diamond cubic silicon(110) (3.8 Å film, hydrogen-capped) was studied in PBEsol, where its CBM depth below vacuum equals 3.04 eV. Within RPBE, an ultrathin sheet of ordered Si0.5Ge0.5As0.5P0.5 is found to have a CBM depth below vacuum of 3.82 eV. Within PBE+D3(BJ), an ultrathin sheet of SSeSn (#12) (3 layers) is found to have a CBM depth below vacuum of 5.23 eV. Within PBEsol, the (010) surface of GeSn2N4 (P21/m) (8.3 Å film) is found to have a CBM depth below vacuum of 5.60 eV.